PBEsol ΔSCF on r2SCAN+rVV10 geometries gives a surface Ge atom (bonded to 3 Ge, and to O of the adsorbate; 0.6 Å below the adsorbate-free surface's top heavy atom) beside intact adsorbed SiMe3(OMe) on bare Ge(100) in the p(2×2) buckled-dimer reconstruction (coverage 0.78 per nm²) (remark: its lab check passed, but had no case like this; a 3p hole stands in for the 3d one) a core-level Ge 3d5/2 binding energy (from the vacuum level of the adsorbate-free surface, calibrated to one measured line) of 34.28 eV and a core-level Ge 3d5/2 binding-energy shift (relative to the substrate's own line) of 0.46 eV.
PBEsol ΔSCF on r2SCAN+rVV10 geometries gives a surface Ge atom (bonded to H, Si and Ge, and to N of the adsorbate; 1.6 Å below the adsorbate-free surface's top heavy atom) beside reacted NF3 (split into F2N (on Ge) and F (on Si)) on Si0.5Ge0.5(100) surface with OH bound to the Si atom and H to the Ge atom of each dimer, on alternating sides of the row (coverage 0.82 per nm²) (remark: one random arrangement of the alloy; a 3p hole stands in for the 3d one; other products may be lower) a core-level Ge 3d5/2 binding energy (from the vacuum level of the adsorbate-free surface, calibrated to one measured line) of 34.08 eV and a core-level Ge 3d5/2 binding-energy shift (relative to the substrate's own line) of 0.71 eV.